{"compound": "P-doped 4H-SiC (P6₃mc, 1.0×10²¹ cm⁻³, 2.08% of Si sites substituted)", "system": "uncharged dopants in a regular array, each on a quasi-cubic site next to 4 carbon atoms, r2SCAN lattice as before doping, 3m symmetry at the dopant, SOC ignored", "method": "HSE06 on r2SCAN geometries", "remark": "this method missed its lab check; another form is close in energy, and other methods may prefer it", "computed bandgap shift upon doping, measured between the host-like band edges [eV]": -0.028}
{"compound": "hydroxylated monoclinic ZrO2(-111), with 2.3 terminal OH, 2.3 bridging OH and 2.3 H2O per nm²", "system": "etch step *Zr + *OH + HF(g) → *Zr-F + H2O(g) (HF turning OH into H2O), 1.33 nm² cell", "method": "HSE06-D3(BJ)//r2SCAN+rVV10", "computed E_gap (thin slab, incl. surface states, before reaction) [eV]": 5.58, "pre-reaction highest occupied energy level of the slab with respect to vacuum [eV]": -7.37, "vacuum-aligned LUMO level of the starting slab [eV]": -1.79, "computed HOMO–LUMO gap of the thin slab after the step (including surface states, any gaseous product removed) [eV]": 5.56, "position of the slab's highest occupied electronic level after the step and loss of any gaseous product (vacuum level set to zero) [eV]": -7.39, "slab LUMO energy vs. vacuum after reaction, with any gas-phase product removed [eV]": -1.84}
{"compound": "InP (F-43m) with Be on 1.56% of the In sites (3.1×10²⁰ cm⁻³)", "system": "periodic array of neutral dopants, at the undoped r2SCAN+rVV10 lattice, no spin-orbit coupling", "method": "TASK on r2SCAN geometries", "remark": "the same calculation in HSE06 missed its lab check", "computed bandgap shift upon doping, measured between the host-like band edges [eV]": -0.003}
{"compound": "zinc-blende GaAs", "space_group": "F-43m", "system": "Pd on Ga's site, charge -1, no free-carrier scattering, 1e20 defects/cm³", "method": "r2SCAN + T-matrix and Boltzmann transport", "remark": "this method missed its lab check on dopants that give free carriers; the defect's scattering is probably a little low; rough, as its electronic state depends on the k-points; rough, as an atom is too loosely held to be harmonic; sensitive to a small gap between the defect's levels", "relative reduction in κ_ph (300 K) [%]": 55, "excess thermal resistivity at room temperature [m K/kW]": 29}
{"compound": "freestanding (101)-oriented rutile TiO2 (P42/mnm) film 6 cation layers thick", "system": "2×1 supercell, 2 HF adsorbed on each surface per 50 Å² cell", "method": "PBEsol on r2SCAN+rVV10 geometries", "remark": "not checked against measurements; sensitive to the arrangement of H", "absolute value of the vacuum-level discontinuity across the film [eV]": 0.00}
{"compound": "gas-phase reaction Ru(C2H5)Cp(CO) + cyclo[NHSiH2NHSiH2] → RuH(cyclo[NSiH2NHSiH2])(C2H5)Cp(CO)", "system": "second reactant: a molecular model of a silazane ring of two Si; surface modeled: silicon nitride", "method": "ωB97X-D3(BJ)", "remark": "a species has a lower, rearranged form", "H···N distance for the cleaved bond in the product [Å]": 3.30, "MBO(H···N) for the cleaved bond in the product": 0.00, "length of the newly formed Ru–H bond in the product [Å]": 1.56, "Ru-H Mayer BO (bond formed, product)": 0.75, "length of the newly formed Ru–N bond in the product [Å]": 2.05, "Ru-N Mayer BO (bond formed, product)": 0.64}
{"compound": "Ca2 N1", "space_group": "R-3m", "method": "PBEsol", "remark": "without dispersion, so weakly bound layers or chains may lie too far apart", "a (hexagonal axes) [Å]": 3.558, "c-axis length of the hexagonal unit cell [Å]": 19.042}
{"compound": "an isolated pair of neutral Hf and Os atoms", "system": "lowest electronic state found", "method": "scalar-relativistic r2SCAN", "energy gap between the two lowest electronic configurations found at 1.6 Å [eV]": 0.82, "energy gap between the two lowest electronic configurations found at 2 Å [eV]": 0.39}
{"compound": "gas-phase reaction CH3CH2OH + Si(O)(OSiH3)3 → CH2CH2OH + Si(OH)(OSiH3)3", "system": "second reactant: a molecular model of a non-bridging oxygen, which is an Si-O radical; surface modeled: silica", "method": "CCSD(T)//ωB97X-D3(BJ)", "remark": "not checked against measurements", "heat of reaction ΔH at 298 K [kJ mol⁻¹]": -90.1}
{"compound": "clean Si(100)-p(2×2) with buckled dimers", "system": "C atom (in C9H24HfN3; bonded to 2 H, N and C; one of 3 alike) of the adsorbed product of the step Hf(NEtMe)4 → Hf(NEtMe)3* + NEtMe*, areal coverage of 0.85 per square nanometer", "method": "r2SCAN+rVV10", "remark": "the product may have lower forms", "shortest C–H bond length [Å]": 1.09, "largest bond length d(C–H) [Å]": 1.10, "internuclear distance of the carbon-nitrogen bond [Å]": 1.49, "bond distance R(C–C) [Å]": 1.52, "vertical offset Δz from the highest non-H atom of the pre-adsorption surface [Å]": 2.3}
{"compound": "gas-phase ion-pair formation e⁻ + MoCpH(CO)3 → MoCp(CO)3⁺ + H⁻ + e⁻", "method": "B2GP-PLYP-D3(BJ)//ωB97X-D3(BJ)", "remark": "not checked against measurements", "thermochemical onset at 0 K [eV]": 9.65}
{"compound": "bare Ir(111)", "system": "N atom (in H3NSi3; bonded to 3 Si, and to Ir of the surface) of reacted trisilylamine (split into H3NSi3 (on Ir) and 6 × H (on Ir)), coverage 0.98 per nm²", "method": "PBEsol ΔSCF on r2SCAN+rVV10 geometries", "remark": "its lab check passed, but had no case like this; other products may be lower", "N 1s XPS peak position on a Fermi-referenced binding-energy scale calibrated with one measured line [eV]": 397.68}